compound; space group; system; theory; result
thortveitite-type Sc2Ge2O7; -; -; TM; computed minimum direct energy gap 4.636 eV
Ir2CoZn(110) slab; P4mm, No. 99; 5.7-Å-thick slab; DFT-r2SCAN; magnetic moment 0.55 μB per atom
Ba8ZnGa2(010) slab; C2/m, No. 12; 8.6-Å-thick slab; DFT-r2SCAN; surface formation energy 0.41 J/m2
WSi2C3; P3m1; B substituting for C (next to 4 Si), 1 in 12; DFT-r2SCAN; substitution energy E_sub 1.52 eV